amorphous In-Ga-Zn-O (In:Ga:Zn = 4:2:3), Zn atom (bonded to 3 O; to 4 O without the defect; 2.30 Å from the defect) at an O vacancy (charge 0; the missing O was bonded to 1 In, 1 Ga and 1 Zn; nearest metals Ga at 1.5 Å, In at 1.7 Å, Zn at 2.3 Å, In at 3.2 Å and Zn at 3.4 Å) by DFT-r2SCAN (remark: such values missed their lab check; a learned potential made the glass) -> quadrupole coupling C_Q of ⁶⁷Zn 48.4 MHz, field-gradient asymmetry η 0.11
hydroxylated monoclinic HfO2(-111) (2.3 terminal OH and 2.3 bridging OH per nm²) with adsorbed C2H4, 0.76 intact molecules per nm² by ωB97M-V//r²SCAN+rVV10 (remark: not checked against measurements) -> adsorption energy (negative if bound) -0.61 eV